First-principles data

YCuSi3(110) slab in P2/m, monoclinic, film thickness 8.4 Å; PBEsol; surface energy γ 1.1 J m-2
IrCu in P4/nmm, (100) surface, 10.8 Å film; r2SCAN; surface energy γ 2.6 J m-2
ZrCoGe(100) slab in Pnma, orthorhombic, film thickness 13.0 Å; MACE-MPA-0 (machine-learned potential); surface energy γ 2.1 J m-2
InAlN2(100) slab in Pna21, orthorhombic, film thickness 8.6 Å; HSE12s (remark: doubtful: it includes the strain energy of another functional's geometry); surface energy γ 1.8 J m-2
Zr2V3Ir(10-10) slab in P63/mmc, hexagonal, film thickness 4.4 Å; HSE06 (remark: doubtful: it includes the strain energy of another functional's geometry); surface energy γ 2.3 J m-2
alpha-NaAlH4(101) slab, film thickness 9.0 Å; HSE06; surface energy γ 0.2 J m-2
Mg3La3PdAu2(10-10) slab in P-62m, hexagonal, film thickness 6.7 Å; HSE06 (remark: doubtful: it includes the strain energy of another functional's geometry); surface energy γ 1.0 J m-2
PdAu4Ag3(100) slab in I4/mmm, tetragonal, film thickness 8.1 Å; PET-OMat-S (machine-learned potential); surface energy γ 0.9 J m-2
BaCuSi in P4/nmm, (100) surface, 8.3 Å film; HSE06 (remark: doubtful: it includes the strain energy of another functional's geometry); surface energy γ 0.7 J m-2
HfInSe2(11-20) slab in R3m, rhombohedral, film thickness 7.2 Å; SevenNet-l3i5 (machine-learned potential); surface energy γ 0.3 J m-2
SrSiO3 in Pna21, (010) surface, 5.6 Å film; r2SCAN; surface energy γ 0.6 J m-2
Co4PdNi in Amm2, (110) surface, 5.4 Å film; r2SCAN (remark: doubtful: it includes the strain energy of another functional's geometry); surface energy γ 2.3 J m-2
Ba2Ag3Se2S2(100) slab in I4/mmm, tetragonal, film thickness 7.1 Å; SevenNet-l3i5 (machine-learned potential); surface energy γ 0.3 J m-2
TaGeSb(100) slab in P4/nmm, tetragonal, film thickness 5.6 Å; HSE06 (remark: doubtful: it includes the strain energy of another functional's geometry); surface energy γ 1.8 J m-2
Sr2CoWO6(100) slab in I4/m, tetragonal, film thickness 8.3 Å; LDA (remark: not the ground state; doubtful: it includes the strain energy of another functional's geometry); surface energy γ 1.6 J m-2
PtPd(11-20) slab in P-6m2, hexagonal, film thickness 9.5 Å; PBEsol; surface energy γ 2.1 J m-2